Crystal & System & Method & Remark & Absolute IR intensity A per cell (E ∥ surface, both directions summed) [km/mol] \\
\hline
amorphous SiO$_{2}$ surface carrying 4.1 × 10¹⁴ OH/cm² & band of the Si-C stretch of C bonded to two C and Si (mixed with the C-C stretch of CH bonded to two C; bend of CH bonded to two C; one mode per cell) at the reacting site after the step O-H* + SiPh(OMe)3 → O-SiPh(OMe)2* + MeOH, 1.5 nm² cell & GGA-PBEsol & not checked against measurements; one small patch, and a learned potential made the glass; the product may have lower forms; rough, from few k-points & 170 \\
otherwise H-terminated Si(110) & band of the Ge-C stretch of CH3 bonded to Ge (one mode per cell) at the reacting site before the step CH3* + H* → CH4(g) (at two bonded surface atoms (Ge-CH3 and Ge-H)), 1.3 nm² cell & GGA-PBEsol & not checked against measurements; rough, from few k-points & 88 \\